First-principles data

DFT-r2SCAN run on hexagonal Ir3Zr5 in P6_3/mcm, no. 193 finished: r2SCAN work of adhesion to Cu(001) = 2.99 J/m², wetting ratio with the copper (001) surface calculated using the r²SCAN meta-GGA = 0.857
DFT-r2SCAN run on CsCl-type FeTi finished: r2SCAN work of adhesion to Cu(001) = 3.77 J/m², r2SCAN interface energy with Cu(001) = 0.96 J/m², wetting ratio with the copper (001) surface calculated using the r²SCAN meta-GGA = 1.079